Simulation summary

AlGa5N6 (10-10) [P31m, #157], 4.8 Å film | r2SCAN meta-GGA | EA: 4.09 eV
HfZrS4 [C2/m], sheet, 2 layers | DFT-LDA | EA: 5.63 eV
aluminum nitride (110) [F-43m, #216], 4.7 Å film | DFT (PBE) | EA: 3.56 eV [measured: AlN (P63mc): electron affinity 1.9 eV]
α-LiFeO2-type lithium indium oxide (001), 9.3 Å film | r2SCAN meta-GGA | EA: 3.75 eV
monoclinic zirconium dioxide (100), 15.2 Å film | DFT (PBE) | EA: 3.76 eV [measured: ZrO2 (phase not stated): electron affinity 2.07 eV]
ordered Ga0.4Al0.6As (100) [I-4m2, #119], 6.1 Å film | DFT (PBE) | EA: 4.88 eV
Al2GaPAs2 (11-20) [P3m1, #156], 7.9 Å film | DFT (PBEsol) | EA: 4.30 eV
HfSnS3 (010) [Pnma, #62], 3.7 Å film | DFT-LDA | EA: 4.46 eV